Simulation summary

crystal; space group; theory; theoretical band-gap energy [eV]
I₂La₃N₅Ti₂; P4mm, no. 99; r2SCANh; 0.40
AgCuFeNaO₄; P3m1, no. 156; r2SCAN+U; 0.68
AgCl₆TeTl; P312, no. 149; HSE06; 2.98
Os2HfIn; Fm-3m; r2SCAN; 0.00